Computed values

* gas-phase reaction [AlH2(NEt2)]2 → 2 AlH2(NEt2): a collision-limit estimate on PBE0-D3(BJ) (remark: not checked against measurements) log10 of an upper bound on the high-pressure rate constant in s⁻¹ (200 °C) -5.5, log10 of an upper bound on the high-pressure rate constant in s⁻¹ (300 °C) -1.0, log10 of an upper bound on the high-pressure rate constant in s⁻¹ (400 °C) 2.2
* reaction Al(CH3CH(CH2)CH3)3Cl* + CoCl* → Al(CH3CH(CH2)CH3)2Cl* + Co(CH3CH(CH2)CH3)Cl* on Al/Co-terminated CoAl(110): rev-vdW-DF2 (remark: this method missed its lab check; the program warned about an electronic state; further bonds break past the saddle) activation barrier from the separately adsorbed reactants 0.94 eV
* the aqueous cleavage of the Si-N bond of SiH-NH at a corner of the cage Si4(NH)6, whose other corners bear H (a cluster model of silicon nitride) by water (helped by H3PO4), 3 further explicit waters, etchant at 1 mol/L, associative path: ωB97M-V/C-PCM//B3LYP-D4 (remark: this method missed its lab check; the change with temperature is unreliable; rough, as its top isn't a saddle; ωB97M-V's Si-N barriers are far below those from measured etch rates) log10 of the Eyring rate per bond in s⁻¹ (80 °C, 1 mol/L of etchant) 7.7, log10 of the Eyring rate per bond in s⁻¹ (160 °C, 1 mol/L of etchant) 7.0
* gaseous sulfuryl chloride (SO2Cl2), S atom (bonded to 2 O and 2 Cl), isolated, in vacuum: HSE06 ΔSCF on r2SCAN+rVV10 geometries core-level S 2p3/2 binding energy (from the vacuum level, calibrated to one measured line) 176.18 eV, core-level S 2p3/2 binding-energy shift (relative to S bonded to 2 H in gaseous H2S) 5.98 eV
* amorphous In-Ga-Zn oxide (In:Ga:Zn = 3:2:1), O atom (of a hydroxyl; neighbours Zn at 2.05 Å (which has 5 O), In at 2.16 Å (6 O), In at 2.63 Å (6 O); H at 0.975 Å; 0.97 Å from the defect) at interstitial H (charge +1; as a hydroxyl; nearest metals Zn at 2.4 Å, Ga at 2.5 Å, In at 2.6 Å, In at 2.9 Å and Ga at 3.0 Å): r2SCAN ΔSCF (remark: a learned potential made the glass; without the cell's charged background, about 0.2 eV higher per unit of positive charge) core-level O 1s binding-energy shift (relative to its element's mean in the defect-free film) 1.18 eV
* carborundum [P6$_3$mc], primary knock-on carbon atom, 4H stacking, struck atom on one of the non-equivalent sites with 4 Si first neighbours, 0 K cell of 192 atoms, knocked towards a bonded neighbour approx. 3° from head-on, 3° from a first-neighbour direction, polar angle 68° from c, Si atom 1.9 Å ahead along the recoil line and 0.1 Å off it: r2SCAN molecular dynamics farthest excursion of the struck atom (after a recoil of 11.9 eV) 1.02 Å, farthest excursion of the struck atom (after a recoil of 14.3 eV) 1.13 Å, farthest excursion of the struck atom (after a recoil of 17.2 eV) 1.25 Å, farthest excursion of the struck atom (after a recoil of 20.6 eV) 1.35 Å, farthest excursion of the struck atom (after a recoil of 24.8 eV) 1.48 Å, farthest excursion of the struck atom (after a recoil of 29.7 eV) 1.61 Å
* Si(001)-(2×1) slab with the remaining surface sites passivated by hydrogen, band of the antisymmetric Si-H stretch of SiH3 bonded to Ge (2 modes per cell) at the reacting site after the step SiH3CH3(g) → SiH3* + CH3* (at neighbouring atoms of two dimers in one row (bare Ge and bare Ge)), slab model with a cell area of 2.4 nm²: rev-vdW-DF2 (remark: not checked against measurements; the product may have lower forms) infrared intensity (per cell, field normal to the surface) 7.1 km/mol
* electron-induced loss of a singly charged fluorine cation from gas-phase RuH$_2$F leaving neutral RuH$_2$ and 2 free electrons: B2GP-PLYP-D3(BJ)//ωB97X-D3(BJ) (remark: not checked against measurements; a species has a lower, rearranged form) thermochemical threshold energy at 0 K 21.47 eV
* bare Rh(111) surface, surface Rh atom (bonded to 9 Rh, and to N of the adsorbate; 0.2 Å above the adsorbate-free surface's top heavy atom) beside intact adsorbed SiMe3(NMe2), surface concentration Γ = 1.01 nm⁻²: RPBE ΔSCF on r2SCAN+rVV10 geometries (remark: its lab check passed, but had no case like this) core-level Rh 3d5/2 binding energy (from the Fermi level, calibrated to one measured line) 306.99 eV, core-level Rh 3d5/2 binding-energy shift (relative to the substrate's own line) -0.23 eV
* amorphous In-Ga-Zn-O (In:Ga:Zn = 1:3:2), O atom (bonded to 2 Ga and 1 Zn at 1.84 to 2.04 Å), defect-free quenched configuration #1: HSE06 on r2SCAN geometries (remark: such values missed their lab check; a learned potential made the glass) quadrupole coupling C_Q of ¹⁷O -5.45 MHz
* single gas-phase pair of neutral Se and Zr atoms, energies in the center-of-mass system, collision at zero impact parameter, lowest state found: scalar-relativistic LDA (remark: not checked against measurements) distance of closest approach (at 1000 eV) 0.621 Å, distance of closest approach (at 3000 eV) 0.4437 Å
* wurtzite indium mononitride, Ga$_\text{In}$, neutral defects, 1 × 10²⁰ cm⁻³, 300 K, RTA: PBEsol (partly with r2SCAN force constants) + T-matrix and Boltzmann transport (remark: the same calculation in r2SCAN missed its lab check; the host's gap nearly or wholly closes in this functional) phonon frequency (below which 50% of the heat is carried) 1.8 THz, phonon mean free path (below which 50% of the heat is carried) 360 nm
* CH2CHCH adsorbed on Si-terminated hexagonal MoSi2(10-11): rev-vdW-DF2 (remark: this method missed its lab check) formation energy (against CH4(g) and H2(g)) 2.43 eV
* amorphous InGaZnO4 (cooled at 3 K/ps), O atom (bonded to 2 In and 1 Zn; to 2 In, 1 Ga and 1 Zn without the defect; 1.54 Å from the defect) at interstitial H (charge -1; as a hydroxyl; nearest metals Ga at 2.4 Å, Ga at 2.4 Å, Zn at 2.5 Å, In at 3.1 Å and In at 3.2 Å): DFT-r2SCAN (remark: not checked against measurements; a learned potential made the glass; metals trap two of the electrons, and in HSE06 such forms are almost never as stable as charge +1; includes a lasting rearrangement of the glass; without the cell's charged background, about 0.2 eV higher per unit of positive charge; with the core hole its sign may differ) initial-state O 1s binding-energy shift (relative to its element's mean in the defect-free film) -0.42 eV, initial-state O 1s binding-energy shift (relative to the same atom without the defect) -0.46 eV
* a-SiO$_2$/(-201) β-Ga$_2$O$_3$ heterostructure, O atom (bonded to 3 Ga at 1.85 to 1.95 Å; 6.0 Å into the β-Ga2O3 from the interface) in a stack: HSE06 ΔSCF (remark: atoms' shifts narrowly missed their lab check; one small model of the interface) core-level O 1s binding-energy shift (relative to the mean line inside the β-Ga2O3) -0.26 eV
* reaction RhH(OAc)$_2$(g) + e⁻ → Rh(OAc)$_2$⁺(g) + H(g) + 2e⁻: ωB97M-V//ωB97X-D3(BJ) (remark: not checked against measurements; a ground state's spin is unsure) thermochemical threshold energy at 0 K 11.16 eV
* Si vacancy near the interface of pseudomorphic Si$_{0.75}$Ge$_{0.25}$ on Si(001), 3.4 Å into the Si from interface 1, at a site bonded to 4 Si: DFT-HSE06 (remark: one site in one model; a nearby site is lower; a lower state of another sort isn't counted; this method missed its lab check) vertical level above valence band of Si0.75Ge0.25 (charge 0 to -1) 0.69 eV, relaxation energy after the vertical transition (charge 0 to -1) 0.22 eV, vertical level above valence band of Si0.75Ge0.25 (charge -1 to 0) 0.32 eV, relaxation energy after the vertical transition (charge -1 to 0) 0.14 eV, mass-weighted displacement ΔQ between the charge states (0/-1) 3.5 amu^½ Å
* non-crystalline SiO$_2$ with 4.1 surface OH groups per square nanometer, reaction BuCCH → C6H10(HO)* (in which the surface's Si-O bond parts, with what it took from the surface in brackets; BuCCH = 1-hexyne), 1.45 nm² periodic slab model: r2SCAN+rVV10 (remark: one patch of a glass that a learned potential made; the slab has a lower form) C-Si distance at the transition state (a bond that the reaction forms) 2.08 Å, C-O distance at the transition state (a bond that the reaction forms) 2.06 Å, Si-O distance at the transition state (a bond that the reaction breaks) 1.75 Å, lower bound on the transition state's imaginary frequency 357 cm-1
* the reaction CH3C(CH)O* + O* → CH3C(C)O* + OH* on Mo(321): rev-vdW-DF2 (remark: not checked against measurements) reaction energy (each species adsorbed separately) 0.04 eV
* tetragonal BaTiO3 [P4mm], W on Ba's site: DD-RSH-CAM (remark: the perfect host is probably unstable at 0 K; this charge state isn't settled) distance from the W atom to its nearest neighbour, O (charge +4) 1.80 Å, displacement of the W atom from the lattice site (charge +4) 1.03 Å, distance from the W atom to its nearest neighbour, O (charge +3) 1.77 Å, displacement of the W atom from the lattice site (charge +3) 1.07 Å, distance from the W atom to its nearest neighbour, O (charge +2) 1.97 Å, displacement of the W atom from the lattice site (charge +2) 1.01 Å
* Zn(C$_2$H$_5$)Cl(ads) → Zn(C$_2$H$_5$)(ads) + Cl(ads) on the Co(0001) surface: harmonic transition-state theory on rev-vdW-DF2 (remark: this method missed its lab check on barriers; no saddle, as the path falls straight to the products; a reactant or product has no intact minimum) log10 of the backward rate constant in s⁻¹ (300 °C, per site at unit coverages) 8.5
* CN/RuSi(110), CsCl-type, Ru/Si-terminated surface, periodic surface cell of 0.97 square nanometres: rev-vdW-DF2 (remark: the surface itself rearranges) work function (8.2 per nm²) 6.71 eV, mean Bader charge per adsorbate (8.2 per nm²) -0.86 e
* single gas-phase pair of neutral Si and Bi atoms, sign convention: + for a positive Bi end, state: lowest found: scalar-relativistic r2SCAN dipole moment (1.2 Å apart) 0.79 D, dipole moment (1.3 Å apart) 0.55 D, dipole moment (1.4 Å apart) 0.39 D, dipole moment (1.5 Å apart) 0.31 D, dipole moment (1.6 Å apart) 0.25 D, dipole moment (1.8 Å apart) 0.22 D
* gaseous SiF2Br⁺, singlet, cation of: bromodifluorosilyl radical: ωB97X-D3(BJ) Hirshfeld charge on the Si atom 0.88 e, Hirshfeld charge on each F atom -0.08 e, Hirshfeld charge on the Br atom 0.27 e
* gaseous Cu(dmap), name: (1-dimethylamino-2-propoxo)copper: B2GP-PLYP-D3(BJ)//ωB97X-D3(BJ) (remark: not checked against measurements) adiabatic ionization energy 7.62 eV, vertical electron affinity 0.13 eV, adiabatic electron affinity 0.35 eV, anion vertical detachment energy 0.68 eV
* intrinsic SF on (111) in random-alloy ZB ZnSe$_{0.75}$Te$_{0.25}$, no solute redistribution: PBEsol on r2SCAN geometries (remark: the same calculation in r2SCAN missed its lab check) fault energy 19.4 mJ/m²
* CH3NH2 adsorbed on Si-terminated C49-TiSi2(021) (axes a < c < b): detailed balance with unit sticking on r2SCAN+rVV10//rev-vdW-DF2 (remark: the same calculation in rev-vdW-DF2 missed its lab check on binding energies) log10 of the desorption rate constant in s⁻¹ (200 °C) 5.4, log10 of the desorption rate constant in s⁻¹ (300 °C) 7.3, log10 of the desorption rate constant in s⁻¹ (400 °C) 8.5
* CaPtAs [I4$_1$md], cell and coordinates from the r²SCAN meta-GGA: r2SCAN+SOC + Boltzmann transport with a constant mean free path (remark: not checked against measurements) transverse orbital magnetoresistance Δρ/ρ (averaged over three axes, with field times mean free path at 100 T nm) 5.9 %, transverse orbital magnetoresistance Δρ/ρ (averaged over three axes, with field times mean free path at 1000 T nm) 90 %, longitudinal orbital magnetoresistance Δρ/ρ (averaged over three axes, with field times mean free path at 100 T nm) 2.1 %, longitudinal orbital magnetoresistance Δρ/ρ (averaged over three axes, with field times mean free path at 1000 T nm) 17 %
* 3-layer WS$_2$ with AbA BcB AbA stacking, stacking listed bottom to top, anions in uppercase, symmetric dual-gate doping, electronic temperature 300 K, fixed atomic positions, step = top minus bottom vacuum potential, both extrapolated to the midplane between the outermost atoms: r2SCAN+rVV10 (remark: this method missed its lab check) electrostatic potential step with 3×10¹³ electrons per cm² 0.0 mV
* alpha-gallium sesquioxide [R-3c], N$_\text{O}$: r2SCAN with HSE06 band edges (remark: this method missed its lab check on levels) zero phonon line (electron capture at charge 0) 2.32 eV, relaxation energy (electron capture at charge 0) 1.12 eV, mean phonon energy (electron capture at charge 0) 57 meV, lower bound on the Huang Rhys factor (electron capture at charge 0) 19.6, classical barrier to nonradiative capture (electron capture at charge 0) 0.32 eV, emission width at 300 K (electron capture at charge 0) 0.67 eV
* gaseous RhCl(PF3), name: chloro(trifluorophosphine)rhodium: ωB97X-D3(BJ) (remark: a ground state's spin is unsure) zero-point energy 0.317 eV, lowest harmonic wavenumber 49 cm-1, highest harmonic wavenumber 921 cm-1
* amorphous In-Ga-Zn-O (In:Ga:Zn = 2:2:1), Zn atom (neighbours O at 1.92, 1.98, 2.01 and 2.49 Å; H at 1.68 Å; nearest metal Ga at 2.87 Å; 1.68 Å from the defect) at interstitial H (charge -1; as H on metal; nearest metals Zn at 1.7 Å, Ga at 1.7 Å, Ga at 3.1 Å, Ga at 3.4 Å and Zn at 3.5 Å): LAK on r2SCAN geometries (remark: such values missed their lab check; a learned potential made the glass; usually not the lowest form at this charge) quadrupole coupling C_Q of ⁶⁷Zn -10.7 MHz, field-gradient asymmetry η 0.74